DFT results

transition-state theory on r2SCAN+rVV10 gives the reaction Ru(chd)(CO)3 → Ru(chd)(CO)2* + CO (Ru(chd)(CO)3 = tricarbonyl(1,3-cyclohexadiene)ruthenium) at a full inhibitor layer of (dimethylamino)trimethylsilane (bound by SiMe3(NMe2) + H* → SiC3H9* + C2H7N; 2.8 per nm²) on amorphous SiO2 with 4.1 OH/nm² (supercell area 1.45 nm², p_gas = 10 Pa) (remark: not checked against measurements; a product has no bond to the surface, and might desorb; from a constrained structure, not a true saddle; one patch of a glass that a learned potential made; the slab has a lower form; with estimated vibrations) a log10 of the net rate per site in s⁻¹, ignoring competing reactions (150 °C) of -20.4, a log10 of the net rate per site in s⁻¹, ignoring competing reactions (250 °C) of -16.6 and a log10 of the net rate per site in s⁻¹, ignoring competing reactions (350 °C) of -13.9.

HSE06 predicts that the point defect Zn_Ga in monoclinic gallium sesquioxide (charge 0, spin 1/2, on the Ga site with 4 O at a mean 1.84 Å, about Cs symmetry, nucleus: Ga with 6 O at 1.93 to 2.14 Å, 4.7 Å from the atom with the most spin, mean of 2 alike) (remark: the isotropic part lacks core polarization) has a principal ⁶⁹Ga hyperfine value (smallest in size) of -2.99 MHz, a principal ⁶⁹Ga hyperfine value (middle in size) of -3.90 MHz and a principal ⁶⁹Ga hyperfine value (largest in size) of -3.96 MHz.